{"formula": "O3-LiCoO2", "case": "under uniaxial strain of +3.6% in the [1-100] direction", "xc": "SCAN0", "theoretical smallest direct gap [eV]": 5.853}
{"formula": "tetragonal ZrTiAl2", "sg": "P4/mmm", "xc": "WC", "density of states within about 0.4 eV of the Fermi level [states/eV per atom]": 0.816}
{"formula": "orthorhombic NaBeN", "sg": "Cmce", "xc": "PBEsol", "bulk modulus [GPa]": 78}
{"formula": "VPd2Al", "sg": "Fm-3m", "xc": "HSE06", "remark": "not the ground state", "lowest optical phonon at the zone centre (negative if imaginary) [cm⁻¹]": 107.5}